Within hybrid DFT (HSE06), a complex of a F interstitial and an O interstitial in diamond cubic Si (in its lowest form at each charge) is found to have a charge-state -1 relaxation volume, Fermi level pinned to the valence band edge of 14.2 Å³, a relaxation volume in charge state -1 with the Fermi level at the conduction band minimum of 17.1 Å³, a formation energy shift per percent of tensile biaxial (001) strain, q = -1, at E$_F$ = E$_V$ of -110 meV/%, a minimum ∂E$_{form}$/∂ε over orientations, uniaxial tension along [110] with lateral relaxation, charge state -1, Fermi level at E$_v$ of -109 meV/% and a max. dE_f/dε over orientations (uniaxial stress ∥ [110], tensile ε > 0, q = -1, E$_F$ = E$_{VBM}$) of 6 meV/%.
Ni on Si's site in 3C-SiC (F-43m) (in its lowest form at each charge) was studied in DD-r2SCAN (remark: not checked against measurements), where its defect relaxation volume for q = 0 equals 1.9 Å³, its biaxial strain coefficient of the formation energy, (001) plane, tensile strain positive, charge state q = 0 equals -37 meV/%, its rate of change of the formation energy with uniaxial-stress tensile strain along [110], q = 0, lowest value over orientations equals -43 meV/% and its dE_f/dε for uniaxial stress ∥ [110] (ε > 0 in tension, q = 0, max. over orientations) equals 3 meV/%.
In on Hf's site in HfO2 (Pca21) (in its lowest form at each charge) was studied in DD-r2SCAN (remark: not checked against measurements), where its charge-state -1 relaxation volume, Fermi level pinned to the valence band edge equals 3.6 Å³, its relaxation volume in charge state -1 with the Fermi level at the conduction band minimum equals 1.7 Å³, its formation energy shift per percent of tensile biaxial (001) strain, q = -1, at E$_F$ = E$_V$ equals -59 meV/% and its dE^f/dε under [100] uniaxial tension, charge state -1, E$_F$ = E$_V$ equals 0 meV/%.